DFT results

crystal, symmetry, case, theory, remark, result
bare α-Al2O3(0001), -, "ordered monolayer of the phosphonic acid C12H11O3P (R-PO(OH)2 → RPO3H* + H*, R = biphenyl-4-yl, H* on a surface anion), 5.11 molecules per nm², 2 per cell", rev-vdW-DF2, "this kind of calculation missed its lab check; protons moved, so the layer isn't quite the equation's product; includes a rearrangement of the surface", "monolayer thickness (from the uncoated surface's top atom to the molecules', not counting H) 11.5 Å"
the aqueous oxidation of the Si-Si bond of Si(OH)2F-SiH3 (a cluster model of silicon) by peracetic acid, -, "3 further explicit waters, etchant at 1 mol/L, multistep oxidation", ωB97M-V/SMD//B3LYP-D4, this method missed its lab check; the change with temperature is unreliable, "Gibbs energy barrier at 80 °C (largest rise from the reactants or any minimum reached first) 76.2 kJ/mol; log10 of the Eyring rate per bond in s⁻¹ (80 °C, 1 mol/L of etchant) 1.6"
C on Se's site in free-standing monolayer 1T-HfSe2, -, -, HSE06, "a shallow level, mostly set by the cell's size; depends on the cell's size; one charge is never the lowest in HSE06 (negative U); such values missed their lab check", transition level above valence band (-1/-2) 0.51 eV; transition level below conduction band (-1/-2) 0.85 eV; transition level relative to the vacuum level (-1/-2) -5.62 eV
amorphous InGaO_x (In/Ga = 1/2), -, "O atom (bonded to 2 In and 1 Ga; 2.82 Å from the defect) at an O vacancy (charge 0; the missing O was bonded to 1 In and 2 Ga; nearest metals Ga at 1.4 Å, Ga at 2.0 Å, In at 2.1 Å, Ga at 3.4 Å and Ga at 3.4 Å)", HSE06 on r²SCAN geometries, such values missed their lab check; a learned potential made the glass, quadrupole coupling C_Q of ¹⁷O 4.29 MHz
the gas-phase reaction [Sn(OtBu)2]2 → 2 Sn(OtBu)2, -, -, a collision-limit estimate on PBE0-D3(BJ), not checked against measurements, log10 of an upper bound on the high-pressure rate constant in s⁻¹ (200 °C) 3.3; log10 of an upper bound on the high-pressure rate constant in s⁻¹ (300 °C) 6.4; log10 of an upper bound on the high-pressure rate constant in s⁻¹ (400 °C) 8.5
a single Ir adatom on one layer of pseudomorphic Ir on Rh(111), -, -, PBEsol, the added element's arrangement is assumed, distance to the nearest Ir atom (at the easiest hop's saddle) 2.39 Å; height above the clean surface's outermost atom (at the easiest hop's saddle) 1.91 Å; Bader charge (at the easiest hop's saddle) -0.04 e; magnitude of its Hirshfeld spin moment (at the easiest hop's saddle) 0.00 μB
amorphous In-Ga oxide (In:Ga = 3:1), -, "In atom (neighbours O at 2.15, 2.18, 2.23, 2.24, 2.27 and 2.36 Å; nearest metal Ga at 3.22 Å; 2.99 Å from the defect) at interstitial H (charge +1; as a hydroxyl; nearest metals In at 2.6 Å, In at 2.7 Å, In at 2.8 Å, In at 2.9 Å and In at 3.0 Å)", LAK on r²SCAN geometries, "such values missed their lab check, which had only other elements; a learned potential made the glass; includes a lasting rearrangement of the glass", quadrupole coupling C_Q of ¹¹⁵In 211 MHz; field-gradient asymmetry η 0.28
(O2)_i in low-density a-InGaZnO4 (ρ = 4.75 g cm⁻³), -, "charge -1, as a superoxide ion, with O bonded to In at 2.37 Å, and O bonded to Zn at 1.98 Å", r²SCAN, a learned potential made the glass; in a larger cell the conduction band may take its electrons, "O-O bond length 1.329 Å; highest harmonic wavenumber of the defect's atoms, with the host held 1177 cm-1; mean Bader charge of that O -0.37 e"
fluorine–molybdenum neutral-atom pair in isolation, -, "lowest-energy state found, ratio of the interatomic potential to the unscreened nuclear repulsion", scalar-relativistic r²SCAN, not checked against measurements, screening function (1.1 Å apart) 0.00548; screening function (1.2 Å apart) 0.00334; screening function (1.3 Å apart) 0.00183; screening function (1.4 Å apart) 0.000600; screening function (1.5 Å apart) -0.000314; screening function (1.6 Å apart) -0.000935
gas-phase dissociative electron attachment e⁻ + TiMeCl → TiMe + Cl⁻, -, -, CCSD(T)//ωB97X-D3(BJ), not checked against measurements, thermochemical threshold energy at 0 K 1.55 eV
HBr adsorbed on the fluorinated m-ZrO2(-111) surface with a surface F density of 18.0 nm⁻², -, "undissociated, 0.75 molecules/nm²", HSE06-D3//r²SCAN+rVV10, "not checked against measurements; the surface is metastable, as it has a lower form", adsorption energy (negative if bound) -0.41 eV
aqueous cleavage of the Si-O bond of Si(OH)3-OAs(OH)2 (a cluster model of arsenic-doped oxide) by HF with H3O⁺, -, "3 additional explicit water molecules, 1 M preassociated etchant, alternative associative pathway, not the lowest path found", PBE0-D3(BJ)/SMD//B3LYP-D4, this method missed its lab check, Gibbs energy barrier at 25 °C (largest rise from the reactants or any minimum reached first) 51.0 kJ/mol
amorphous InGaO_x (In/Ga = 1/5), -, metal with a share of the trapped electrons at interstitial H (charge -1; with two electrons trapped on metals), LAK ΔSCF on r²SCAN geometries, not checked against measurements; a learned potential made the glass; some sites include a lasting rearrangement of the glass; most sites are probably less stable than at charge +1, scatter (1σ) of the core-level Ga 2p binding-energy shift (over 5 sites where that is Ga) 0.18 eV; scatter (1σ) of the core-level In 3d binding-energy shift (over 8 sites where that is In) 0.18 eV
clean Si(100)-p(2×2) surface with asymmetric dimers, -, "O atom (bonded to C, and to Si of the surface) of intact adsorbed acetic acid, surface coverage 0.85 nm⁻²", r²SCAN+rVV10, -, bond length O-C 1.44 Å; bond length O-Si (to the surface) 1.70 Å; height above the adsorbate-free surface's top heavy atom 1.3 Å
aqueous-phase scission of the silicon–oxygen bond in SiF3-OSi(OH)F2 (a molecular model for SiO2) by the OH⁻ ion, -, "microsolvated by 3 extra waters, 1 mol/L etchant, associative route", LC-ωPBE-D3(BJ)/SMD//B3LYP-D4, "this method missed its lab check; no saddle was found, so a constrained structure stands in for it", "Gibbs energy of the first transition state relative to the separated reactants (Si-O forms, 25 °C) -35.0 kJ/mol"
bare Cu(111) versus amorphous HfO2 with 6.7 OH per nm², -, "initial uptake of (cyclopentadienyl)tris(dimethylamido)hafnium after the inhibitor trimethoxy(propyl)silane (100 Pa; a full layer wherever it stays), precursor at 10 Pa", transition-state theory on r²SCAN+rVV10 (no better than guessing on published processes), "this method missed its lab check on sticking probabilities; first steps on ideal surfaces, not a film's selectivity; one patch of a glass that a learned potential made; this approach missed its lab check on selectivity", log10 of the uptake rate on Cu(111) over that on HfO2 (150 °C) 38.7
gallium(III) phosphide, -, "technetium substituting for gallium, net spin 0 μB at charge 0 and 1 μB at charge -1", r²SCAN, such values missed their lab check, emission width at 0 K (electron capture at charge 0) 0.14 eV; emission width at 0 K (hole capture at charge -1) 0.14 eV
bare C54-phase TiSi2(001), -, "reaction MoCl5 → MoCl4* + Cl* at a full inhibitor layer of acetylacetone (enol) (bound by Hacac → C5H7O2* + H*; 2.6 per nm²), 1.57 nm² supercell, gas pressure 10 Pa", transition-state theory on r²SCAN+rVV10, "not checked against measurements; an unconfirmed saddle; each molecule is taken to wait as the bound ion; the adsorbed precursor is ionized, so this holds only at about one per cell; the inhibitors move aside, over an unknown barrier; the slab has a lower form; with estimated vibrations", "Arrhenius activation energy of the reaction from the adsorbed state (400 °C) 0.16 eV; log10 of the prefactor of the reaction from the adsorbed state in s⁻¹ (400 °C) 10.7; log10 of the rate constant of the reaction from the adsorbed state in s⁻¹ (400 °C) 9.5; log10 of the forward rate per site in s⁻¹, ignoring the reverse reaction (400 °C) 4.1"
o-hafnia, "Pca2_1, orthorhombic", "Si(Hf)–N(O) pair, lowest-energy configuration for each charge state", r²SCAN, not checked against measurements, "lowest principal value of the elastic dipole (positive if it expands the crystal) (charge -1, Fermi level at the valence band top) -2.6 eV; middle principal value of the elastic dipole (positive if it expands the crystal) (charge -1, Fermi level at the valence band top) 5.5 eV; highest principal value of the elastic dipole (positive if it expands the crystal) (charge -1, Fermi level at the valence band top) 13.1 eV"
the reaction CH3CH(CH3)OH* → CH3CH(CH2)OH* + H* on Ru(0001) precovered with 1.9 (EtCp) per nm², -, 1.59 nm² cell, RPBE//rev-vdW-DF2, "the reactant is unbound in this method, so this means little", activation barrier from the adsorbed reactant 1.64 eV
H-decorated N dangling bond at an Si–N–Si site close to the Si3N4-on-Si(001) interface, -, 3.1 Å into the a-Si3N4 from interface 1, HISS, one site in one model; a lower structure may be missing; not checked against measurements, binding energy (positive if bound) relative to a free H atom (charge 0 before and after) 4.79 eV; binding energy (positive if bound) relative to a free H atom (Fermi level at the VBM of Si) 4.79 eV; binding energy (positive if bound) relative to a free H atom (Fermi level at mid-gap of Si) 4.22 eV; binding energy (positive if bound) relative to a free H atom (Fermi level at the CBM of Si) 3.52 eV
bare Mo(110) surface, -, "one impact of a neutral 25 eV Ar atom, normally incident, aimed 1.56 Å from one top-layer Mo atom and 1.68 Å from another, substrate temperature 0 K, depths relative to the highest substrate atom, negative above it", r²SCAN molecular dynamics, "one trajectory, not a mean", gain in potential energy (at 49.7 fs) 11.49 eV; gain in potential energy (at 118.2 fs) 16.60 eV; gain in potential energy (at 139.9 fs) 17.32 eV; gain in potential energy (at 160.2 fs) 15.43 eV; gain in potential energy (at 199.8 fs) 12.90 eV; gain in potential energy (at 244.9 fs) 9.75 eV
beta-Ga2O3 (C2/m) containing 1.6×10²¹ zirconium atoms per cubic centimeter in place of 4.17% of its gallium atoms, -, "neutral dopant in a periodic supercell, site coordinated by 6 O, undoped r2SCAN lattice parameters, C_s site symmetry, without SOC", LAK on r²SCAN geometries, not checked against measurements, "band velocity relative to the undoped band's (corrected for the array's band folding, at the Fermi surface) 0.98; spectral weight kept by the unfolded band (at the Fermi surface) 95 %; share of the band on Zr (at the Fermi surface) 1.2 %; share of the band on the replaced atom before doping (at the Fermi surface) 2.1 %"
(101) surface of α-cristobalite SiO2 with a single-silanol density of 4.9 nm⁻², -, "Cl atom (in ClF2; bonded to 2 F, and to O of the surface) of reacted ClF3 (split into ClF2HO (with OH from the slab, with no bond to the surface) and F (on Si)), surface coverage 0.61 nm⁻²", r²SCAN ΔSCF on r²SCAN+rVV10 geometries, not checked against measurements; other products may be lower, initial-state part of the Cl 2p3/2 shift (relative to Cl bonded to 3 F in gaseous ClF3) -1.16 eV